{"compound": "low-density amorphous InGaZnO4 (5.53 g/cm³) with one O atom replaced by N", "system": "Fermi level at the conduction band minimum, against ½N2 and ½O2", "method": "HISS", "remark": "a learned potential made the glass; not checked against measurements, and a related check on crystals missed", "standard deviation of the formation energy over sites, charge state +1 [eV]": 0.61, "standard deviation of the formation energy over sites, charge state -1 [eV]": 0.21}